## O interstitial defect in amorphous InGaZnO4, cooling rate = 3 K/ps, at a site where it rests at charge 0 as a peroxide ion, with O bonded to Ga at 1.98 Å, In at 2.39 Å, In at 2.48 Å, and O bonded to Zn at 2.09 Å, Zn at 2.12 Å, Ga at 2.13 Å, Fermi level at the conduction band minimum, against ½O2
HSE results
remark: a learned potential made the glass; not checked against measurements, and a related check on crystals missed; a single hole may be bound too weakly; one site in one model
formation energy in charge state -1: 0.60 eV

## CH3N(C)CHCN(CH)CH3 adsorbed on Co(0001)
rev-vdW-DF2 results
remark: this method missed its lab check
ΔE_f (vs. CH4(g), NH3(g), H2(g)): 6.99 eV

## Me-amd adsorbed on Cu(111), Me-amd: N,N'-dimethylacetamidinate
RPBE//rev-vdW-DF2 results
remark: the same calculation in rev-vdW-DF2 missed its lab check
ΔE_f (vs. CH4(g), NH3(g), H2(g)): 5.76 eV

## MoI adsorbate on Mo(321)
r2SCAN+rVV10//rev-vdW-DF2 results
remark: the same calculation in rev-vdW-DF2 missed its lab check; some starts fell apart, so it may be short-lived
formation energy, ΔE_form, using solid Mo, HI gas and H2 gas as references: -2.44 eV

## CHCHCCHCH adsorbed on Co/Si-terminated CoSi2(110)
r2SCAN+rVV10//rev-vdW-DF2 results
remark: the same calculation in rev-vdW-DF2 missed its lab check
reaction energy of formation from gaseous CH4 and gaseous H2: 4.84 eV

## W(CO)4 adsorbate on W(110)
r2SCAN+rVV10//rev-vdW-DF2 results
remark: the same calculation in rev-vdW-DF2 missed its lab check
formation energy w.r.t. W(s) + CH4(g) + H2O(g) + H2(g): 4.44 eV

## SiCl2N(CH3)2(ads) on Si-terminated WSi2(112), tetragonal phase
rev-vdW-DF2 results
remark: this method missed its lab check
ΔE_form against gas-phase CH4, NH3, SiH4, HCl and H2: -2.03 eV

## RhHCl2 adsorbed on Al/Rh-terminated RhAl(110)
RPBE//rev-vdW-DF2 results
remark: the same calculation in rev-vdW-DF2 missed its lab check
formation energy, ΔE_form, using solid Rh, HCl gas and H2 gas as references: -0.94 eV

## Rh(EtCp) adsorbed on Rh(111) precovered with 4.0 N per nm², 1.01 nm² cell
r2SCAN+rVV10//rev-vdW-DF2 results
remark: the same calculation in rev-vdW-DF2 missed its lab check on clean surfaces; the slab's lower magnetic state isn't used
formation energy, ΔE_form, using solid Rh, CH4 gas and H2 gas as references: 6.29 eV
adsorption energy relative to that on the clean surface (positive = destabilized): -0.33 eV

## one H trapped in an O vacancy in amorphous Ga2O3, mean over sites, Fermi level at the conduction band minimum, against ½O2 and ½H2
r²SCAN results
remark: a learned potential made the glass; not checked against measurements
formation energy in charge state +1: 4.13 eV
formation energy in charge state -1: 4.71 eV

## oxygen vacancy (V_O) in the vicinity of the Al2O3/Ge(001) interface, 1.4 Å into the amorphous Al2O3 from interface 1, the upper (001) face of Ge against Al2O3, at a site bonded to 1 Al + 1 Ge, Fermi level at the VBM of Ge, against O2 molecules
HSE results
remark: one site in one model; includes a wider rearrangement of the stack; the carrier is trapped on other atoms nearby; not checked against measurements
defect formation energy in charge state +1: 2.66 eV

## interstitial C near the interface of SiO2 on the polar faces of 4H-SiC, 6.1 Å into the 4H-SiC from interface 2, the C face, (000-1), of 4H-SiC against SiO2, bonded to 1 C + 2 Si at charge +2, bonded to 4 Si at charge -2, Fermi level at the VBM of 4H-SiC, against graphite
HSE results
remark: one site in one model; a lower state of another sort isn't counted; the defect moves or rebonds away from this site; not checked against measurements
defect formation energy in charge state -1: 9.00 eV